Task: estimate the r2SCAN molecular dynamics result for a struck O lattice atom in disilicon dinitride oxide (Si2N2O) (sinoite phase, lattice parameters c < b < a, knock-on atom bound to 2 Si, supercell of 200 atoms at 0 K, launched with 10.9 eV in the [-0.25 0.08 -1] direction, 75° from head-on toward a bonded neighbour, Si atom 4.8 Å ahead and 0.5 Å off the launch line, single run).
Answer: E_pot(t = 28.46 fs) − E_pot(perfect crystal) 8.89 eV, E_pot(t = 43.97 fs) − E_pot(perfect crystal) 9.08 eV, E_pot(t = 61.51 fs) − E_pot(perfect crystal) 9.10 eV, E_pot(t = 93.09 fs) − E_pot(perfect crystal) 8.94 eV, E_pot(t = 138.7 fs) − E_pot(perfect crystal) 8.75 eV and E_pot(t = 208.87 fs) − E_pot(perfect crystal) 8.53 eV

Q: What does RPBE on r2SCAN geometries give for a recoiling Si atom in Si3N4 (β-Si3N4 structure, bonded to 4 N, 182-atom cell at 0 K, kicked about 3° off [-1010], 55° from pointing at a bonded neighbour, on a line that passes 0.9 Å from the N atom 3.2 Å ahead, one trajectory after a recoil of 74 eV) (remark: not checked against measurements)?
A: The max. PE over trajectory frames (perfect lattice taken as zero) is 52.00 eV.

Task: estimate the r2SCAN molecular dynamics result for a struck O lattice atom in magnesium oxide (MgO) (Fm-3m) (individual trajectory, 184-atom cell, T = 0 K, struck atom bound to 6 Mg atoms and given 74 eV of kinetic energy, directed about 3° from [211] and 33° from the direction of a bonding partner, Mg atom 1.8 Å forward along the recoil axis at a lateral offset of 1.1 Å) (remark: the pseudopotentials are a few % off in the closest collision).
Answer: E_pot(t = 28.02 fs) − E_pot(perfect crystal) 37.77 eV, E_pot(t = 41.25 fs) − E_pot(perfect crystal) 43.56 eV, E_pot(t = 63.28 fs) − E_pot(perfect crystal) 48.39 eV, E_pot(t = 94.7 fs) − E_pot(perfect crystal) 41.45 eV, E_pot(t = 140.41 fs) − E_pot(perfect crystal) 38.00 eV and E_pot(t = 208.88 fs) − E_pot(perfect crystal) 28.55 eV

Q: What does r2SCAN molecular dynamics give for a recoiling Ge atom in Ge (Fd-3m) (bonded to 4 Ge, 144-atom cell at 0 K, kicked about 3° off [100], 52° from pointing at a bonded neighbour, on a line that passes 1.9 Å from the Ge atom 1.5 Å ahead, one trajectory after a recoil of 17.2 eV)?
A: The E_pot(t = 6.33 fs) − E_pot(perfect crystal) is 1.00 eV, the E_pot(t = 8.05 fs) − E_pot(perfect crystal) is 1.54 eV, the E_pot(t = 11.58 fs) − E_pot(perfect crystal) is 2.80 eV, the E_pot(t = 19.16 fs) − E_pot(perfect crystal) is 4.96 eV, the E_pot(t = 27.49 fs) − E_pot(perfect crystal) is 5.62 eV and the E_pot(t = 40.62 fs) − E_pot(perfect crystal) is 5.82 eV.

Q: What does r2SCAN molecular dynamics give for a recoiling O atom in Al2O3 (corundum structure, bonded to 4 Al, 190-atom cell at 0 K, kicked about 3° off [-1010], 48° from pointing at a bonded neighbour, on a line that passes 0.1 Å from the O atom 2.5 Å ahead, one trajectory after a recoil of 22.6 eV)?
A: The E_pot(t = 27.65 fs) − E_pot(perfect crystal) is 16.54 eV, the E_pot(t = 41.48 fs) − E_pot(perfect crystal) is 17.19 eV, the E_pot(t = 64.08 fs) − E_pot(perfect crystal) is 17.42 eV, the E_pot(t = 93.27 fs) − E_pot(perfect crystal) is 16.30 eV, the E_pot(t = 141.24 fs) − E_pot(perfect crystal) is 15.89 eV and the E_pot(t = 208.74 fs) − E_pot(perfect crystal) is 14.44 eV.

Q: What does RPBE on r2SCAN geometries give for a struck C lattice atom in carbon (C) (Fd-3m) (E_PKA = 56.3 eV, one run, T = 0 K, 184 atoms, CN = 4 (C), initial velocity along [-1 -0.48 0.9], 16° off the PKA→bonded neighbor vector, impact parameter b = 0.4 Å to C 1.5 Å ahead) (remark: not checked against measurements)?
A: The max. PE over trajectory frames (perfect lattice taken as zero) is 44.41 eV.

Task: estimate the RPBE on r2SCAN geometries result for a struck Si lattice atom in silicon (Si) (Fd-3m) (E_PKA = 24.8 eV, one run, T = 0 K, 144 atoms, CN = 4 (Si), initial velocity along [0.33 0.32 1], 30° off the PKA→bonded neighbor vector, impact parameter b = 1.2 Å to Si 2.0 Å ahead) (remark: not checked against measurements).
Answer: max. PE over trajectory frames (perfect lattice taken as zero) 19.43 eV

Q: What does r2SCAN give for a struck Si lattice atom in silica (SiO2) (α-quartz type, PKA coordinated by 4 O, 180-atom supercell, 0 K, recoil direction [0.5 0.5 -1 -0.51], 36° from the direction to a bonded neighbor, impact parameter 0.7 Å with the O atom 3.4 Å ahead, PKA energy 39.1 eV, single trajectory) (remark: not checked against measurements)?
A: The max. PE over trajectory frames (perfect lattice taken as zero) is 30.09 eV.

Q: What does r2SCAN give for a struck C lattice atom in silicon carbide (SiC) (F-43m) (E_PKA = 18.8 eV, one run, T = 0 K, 184 atoms, CN = 4 (Si), initial velocity ≈3° off [100] and 52° off the PKA→bonded neighbor vector, impact parameter b = 0.2 Å to C 4.3 Å ahead) (remark: not checked against measurements)?
A: The max. PE over trajectory frames (perfect lattice taken as zero) is 16.85 eV.

Task: estimate the r2SCAN molecular dynamics result for a recoiling As atom in GaAs (F-43m) (bonded to 4 Ga, 144-atom cell at 0 K, kicked along [-0.08 -1 -0.75], 33° from pointing at a bonded neighbour, on a line that passes 0.6 Å from the As atom 4.0 Å ahead, one trajectory after a recoil of 24.8 eV).
Answer: E_pot(t = 59.69 fs) − E_pot(perfect crystal) 12.45 eV, E_pot(t = 89.91 fs) − E_pot(perfect crystal) 15.62 eV, E_pot(t = 136.77 fs) − E_pot(perfect crystal) 18.80 eV, E_pot(t = 200.53 fs) − E_pot(perfect crystal) 18.87 eV, E_pot(t = 301.92 fs) − E_pot(perfect crystal) 16.72 eV and E_pot(t = 452.62 fs) − E_pot(perfect crystal) 16.58 eV

Q: What does r2SCAN molecular dynamics give for a struck Ge lattice atom in ordered Si0.5Ge0.5 (F-43m) (E_PKA = 20.6 eV, one run, T = 0 K, 144 atoms, CN = 4 (Si), initial velocity along [1 0.08 0.09], 55° off the PKA→bonded neighbor vector, impact parameter b = 1.4 Å to Si 4.4 Å ahead)?
A: The E_pot(t = 667.76 fs) − E_pot(perfect crystal) is 11.28 eV.

Q: What does r2SCAN give for a struck N lattice atom in aluminum nitride (AlN) (P6_3mc) (WZ, PKA coordinated by 4 Al, 192 atoms, 0 K, recoil ≈3° off a bond axis and toward that neighbor, 3° to a PKA→bonded neighbor vector, 71° to c, impact parameter b = 0.1 Å for Al 1.9 Å downrange, single run, E_PKA = 39.1 eV) (remark: not checked against measurements)?
A: The max. PE over trajectory frames (perfect lattice taken as zero) is 28.75 eV.

Task: estimate the r2SCAN molecular dynamics result for a recoiling Hf atom in HfO2 (monoclinic baddeleyite structure, axes a < b < c, β = 99°, bonded to 7 O, 192-atom cell at 0 K, kicked along [1 0.27 -0.19], 39° from pointing at a bonded neighbour, on a line that passes 0.9 Å from the O atom 4.3 Å ahead, one trajectory after a recoil of 11.9 eV) (remark: may be off, as a trajectory didn't conserve energy well).
Answer: E_pot(t = 8.04 fs) − E_pot(perfect crystal) 0.99 eV, E_pot(t = 14.78 fs) − E_pot(perfect crystal) 2.49 eV, E_pot(t = 18.45 fs) − E_pot(perfect crystal) 3.30 eV, E_pot(t = 29.7 fs) − E_pot(perfect crystal) 5.67 eV, E_pot(t = 40.95 fs) − E_pot(perfect crystal) 6.84 eV and E_pot(t = 63.45 fs) − E_pot(perfect crystal) 7.96 eV

Task: estimate the r2SCAN result for a struck S lattice atom in tungsten disulfide (WS2) (2H polytype, bonded to 3 W, 150-atom cell at 0 K, at r2SCAN+rVV10's lattice, kicked about 3° off the line of one of its bonds, towards that neighbour, 3° from pointing at a bonded neighbour, 47° from the c axis, on a line that passes 0.1 Å from the W atom 2.4 Å ahead, one trajectory after a recoil of 17.2 eV) (remark: not checked against measurements).
Answer: max. PE over trajectory frames (perfect lattice taken as zero) 15.06 eV